When a (100) slab of ordered TiGe0.5Si1.5 [#5] (4.2 Å thick film) is calculated with DFT-PBEsol, the mean distance to the nearest neighbour is 2.460 Å, the distance between the film's outermost nuclei is 2.442 Å and the shortest distance between two atoms is 2.405 Å.
We ran DFT-r2SCAN on a (110) slab of Ra [#229] (17.9 Å thick film) and found that its mean distance to the nearest neighbour is 4.517 Å, its distance between the film's outermost nuclei is 14.76 Å and its shortest distance between two atoms is 4.507 Å.
When a (001) slab of ordered RuGe0.5Si0.5 [#4] (4.8 Å thick film) is calculated with DFT-PBEsol, the mean distance to the nearest neighbour is 2.423 Å, the distance between the film's outermost nuclei is 3.675 Å and the shortest distance between two atoms is 2.365 Å.
When a (11-20) slab of Ag1 Cr1 Se1 Te1 [#160] (5.6 Å thick film) is calculated with DFT (LDA), the mean distance to the nearest neighbour is 2.510 Å, the distance between the film's outermost nuclei is 4.004 Å and the shortest distance between two atoms is 2.389 Å.